According to PET-MAD-S 1.6 (machine-learned potential), BeGeAsP (#24) has an elastic Debye temperature of 455.6 K.

According to MACE-MPA-0+D3(BJ) (machine-learned potential), Mg3ZnSn2Si2O12 (#146) has an elastic Debye temperature of 594.5 K.

According to SevenNet-l3i5 (machine-learned potential), SnGe2W3O15 (#8) has an elastic Debye temperature of 448.2 K.

According to SevenNet-0 (machine-learned potential), Sc3InGaN5 (#160) has an elastic Debye temperature of 514.3 K.

According to PET-OMAD-S+D3(BJ) (machine-learned potential), Li9PN2 (#166) has an elastic Debye temperature of 619.6 K.

According to MACE-MPA-0+D3(BJ) (machine-learned potential), BaSrTiSnO6 (#82) has an elastic Debye temperature of 545.0 K.

According to Stillinger-Weber (force field), ZnHgTe2 (P-4m2) has an elastic Debye temperature of 164.3 K.

At the GGA-PBE level, BaNb2O6 (#162) shows an elastic Debye temperature of 345.2 K.

According to LDA, ScInN2 (P4/mmm) has an elastic Debye temperature of 627.6 K.

At the PET-OMat-S (machine-learned potential) level, Li2CaAg3 (P-3m1) shows an elastic Debye temperature of 212.2 K.

According to MACE-MPA-0 (machine-learned potential), Mg2SnGeO6 (#8) has an elastic Debye temperature of 481.5 K.

At the SevenNet-0 (machine-learned potential) level, SnPb3Se2S2 (Pmm2) shows an elastic Debye temperature of 139.2 K.

According to GGA-PBEsol, Cd5S2Se2Te (#119) has an elastic Debye temperature of 188.2 K.

According to SevenNet-0 (machine-learned potential), AlInP2 (#115) has an elastic Debye temperature of 340.7 K.

At the MACE-MPA-0 (machine-learned potential) level, ZnIn3Al6 (#1) shows an elastic Debye temperature of 169.5 K.

At the GGA-PBEsol level, BaSrZrTiO6 (#216) shows an elastic Debye temperature of 582.0 K.

At the GGA-PBEsol level, L12 Pd3Pt (#221) shows an elastic Debye temperature of 275.2 K.

At the SevenNet-l3i5 (machine-learned potential) level, Na3Ta2SbO9 (P-3m1) shows an elastic Debye temperature of 583.7 K.

According to MACE-MPA-0 (machine-learned potential), Cd4TeSe3 (#215) has an elastic Debye temperature of 166.5 K.